hydrogen interstitial (H_i) in a-In-Al-Zn-O with In:Al:Zn = 3:1:2 / HSE06 (relaxed in HSE06) (remark: a learned potential made the glass; not checked against measurements) / standard deviation over sites of the lowest single-hop barrier (charge +1, the proton moves to another O) 0.31 eV
oxygen interstitial (O_i) in a-In-Ga-Zn-O with In:Ga:Zn = 1:3:2 / DD-PBE0 (remark: a learned potential made the glass; not checked against measurements; it may sooner change its charge at most sites; a lower hop is often missed) / standard deviation over sites of the lowest single-hop barrier (charge 0, the O-O bond passes to another pair of O) 0.23 eV
interstitial O in amorphous In-Ga-Zn oxide (In:Ga:Zn = 3:1:2) / HSE06 (remark: a learned potential made the glass; not checked against measurements; it may sooner change its charge at most sites; a lower hop is often missed) / standard deviation over sites of the lowest single-hop barrier (charge 0, the O-O bond passes to another pair of O) 0.24 eV
hydrogen interstitial (H_i) in a-In-W-Zn-O with In:W:Zn = 3:1:2 / HSE06 (remark: a learned potential made the glass; not checked against measurements) / standard deviation over sites of the lowest single-hop barrier (charge +1, the proton moves to another O) 0.29 eV / standard deviation over sites of the lowest single-hop barrier (charge -1, from H on metal to a hydroxyl) 0.28 eV
interstitial H in non-crystalline In-Si oxide of metal ratio In:Si = 5:1 / r2SCAN (remark: a learned potential made the glass; not checked against measurements) / standard deviation over sites of the lowest single-hop barrier (charge +1, the proton moves to another O) 0.28 eV
interstitial H in amorphous Sn-Zn oxide (Sn:Zn = 2:1) / HSE06 (relaxed in HSE06) (remark: a learned potential made the glass; not checked against measurements) / standard deviation over sites of the lowest single-hop barrier (charge +1, the proton moves to another O) 0.16 eV
interstitial H in non-crystalline Sn-Zn oxide of metal ratio Sn:Zn = 1:1 / r2SCAN (remark: a learned potential made the glass; not checked against measurements; in r2SCAN it would probably ionise first at some sites) / standard deviation over sites of the lowest single-hop barrier (charge -1, H moves among the metals) 0.47 eV